Task: estimate the HSE12s result for the (10-10) surface of Ag2CrO2 in P-3m1 (10.1 Å film).
Answer: largest atomic spin magnetic moment 2.631 Bohr magnetons

Task: estimate the r²SCAN+rVV10 result for the (001) surface of γ-MnO2 in C2/m (19.6 Å film) (remark: not the ground state).
Answer: largest atomic spin magnetic moment 2.681 Bohr magnetons